Simulation summary

| crystal | symmetry | functional | remark | Pugh ratio (K/G) | speed of sound (longitudinal) [km s⁻¹] | transverse speed of sound [km s⁻¹] | average elastic wave velocity vm [km s⁻¹] | characteristic Debye temperature Θ [K] | κ_min [W m⁻¹ K⁻¹] |
|---|---|---|---|---|---|---|---|---|---|
| Ta2Mn3Al | P63/mmc | DFT-r2SCAN | metallic, and in good metals electrons carry most of the heat | 1.13 | 5.30 | 3.38 | 3.71 | 455 | 1.1 |
| V2P4S13 | P-1 | r2SCAN+rVV10 | - | 1.80 | 3.60 | 2.03 | 2.26 | 236 | 0.52 |
| Rh2SbTe2 | P63/mmc | r2SCAN+rVV10 | metallic, and in good metals electrons carry most of the heat | 2.28 | 3.65 | 1.92 | 2.14 | 228 | 0.53 |
| Ag3Au2Zn2 | Immm | DFT-r2SCAN | metallic, and in good metals electrons carry most of the heat | 4.22 | 3.49 | 1.48 | 1.67 | 195 | 0.55 |
| YSnOSe2 | P4/nmm | r2SCAN+rVV10 | metallic, and in good metals electrons carry most of the heat | 1.96 | 4.08 | 2.25 | 2.51 | 266 | 0.60 |
| InAl2N3 | Cc | DFT-r2SCAN | - | 1.82 | 8.07 | 4.54 | 5.05 | 658 | 1.8 |
| Na2InAlS4 | I-4 | r2SCAN+rVV10 | - | 3.32 | 4.19 | 1.94 | 2.19 | 226 | 0.54 |
| CaCoP2O7 | P-1 | r2SCAN+U | - | 1.88 | 6.10 | 3.40 | 3.78 | 500 | 1.4 |